1. first transition state in the aqueous cleavage of the Hf-N bond of Hf(OH)3-NHHf(OH)3 (a cluster model of the oxidised surface of a nitride of Hf) by H3PO4, 3 further explicit waters, etchant at 1 mol/L, a path on which the metal first binds the new group; at this point: Hf-O forms: B3LYP-D4/C-PCM internuclear distance of the scissile Hf–N bond to the leaving group 2.270 Å, magnitude of the imaginary wavenumber 39 cm⁻¹, length of the forming Hf–O bond 3.431 Å, angle between the forming bond and the leaving-group bond 76 degrees